First-principles data

| crystal | case | theory | remark | breaking Ni-N bond distance at the TS [Å] | imaginary frequency of the transition state (magnitude, rigid slab) [cm^-1] | net adsorbate charge at the transition state from Bader analysis [e] | ZPE correction to E_a,fwd [eV] |
|---|---|---|---|---|---|---|---|
| the reaction NiCp(NO)* → Ni(Cp)* + NO* on Ni/Si-terminated NiSi(111) precovered with 2.6 H per nm² | 1.16 nm² cell | rev-vdW-DF2 | the layer rearranges into a higher form than its reference, and a lower one may exist | 2.18 | 42 | -1.55 | -0.03 |